Computed values

formula, case, theory, Ti-O Wiberg bond order (bond to the leaving group), intrinsic atomic orbital charge on the central Ti [e], intrinsic atomic orbital charge on the leaving O [e]
fourth transition state in the aqueous cleavage of the Ti-O bond of Ti(OH)F2-OTi(OH)3 (a cluster model of TiO2) by H2O2 (keeping its O-O bond), "3 further explicit waters, etchant at 1 mol/L, a path on which the metal first binds the new group; at this point: Ti-O breaks", ωB97M-V/SMD//B3LYP-D4, 0.07, 1.52, -0.69
TS3 of aqueous Ti-O bond cleavage in Ti(OH)₂F-OTi(OH)₃ (a TiO₂ cluster model) by H₂O₂ with its O-O bond intact, "3 further explicit waters, etchant at 1 mol/L, a path on which the metal first binds the new group; at this point: H transfer", ωB97M-V/SMD//B3LYP-D4, 0.70, 1.51, -0.80
second transition state in the aqueous cleavage of the Ti-O bond of Ti(OH)3-OSi(OH)3 (a cluster model of a silicate of Ti) by H2O2 (keeping its O-O bond), "3 further explicit waters, etchant at 1 mol/L, a path on which the metal first binds the new group; at this point: H transfer", ωB97M-V/SMD//B3LYP-D4, 0.87, 1.52, -0.91